First-principles data

formula, symmetry, method, average bond length from Ag to its 10 closest atoms [Å]
orthorhombic KAgAlF5, Pmmm, PBEsol, 2.686